paramontroseite VO<sub>2</sub> (Pnma), substitutional Pt on the vanadium site, 1 of 8 replaced by HISS -> net magnetic moment of the simulation cell (spin only) 7 μ_B, largest on-site spin moment 0.882 μ_B
tetragonal Cu<sub>2</sub>SiSe<sub>4</sub> (I-42m), substitutional S on the Se site, 1 of 20 replaced by GGA-PBEsol -> density of electronic states g(E) within roughly 0.4 eV on either side of the Fermi level 0.636 states/eV per atom
tetragonal Al<sub>2</sub>GeS (I-42d), (110) surface plane, 7.9 Å thin film by GGA-PBEsol -> γ<sub>surf</sub> 0.70 J m-2
AgAuSn2Sb2 (Pca21) by r²SCAN (remark: doubtful: it includes the strain energy of another functional's geometry) -> alloy formation enthalpy from the Pbca parent compounds AuSnSb and AgSnSb 10.41 meV per atom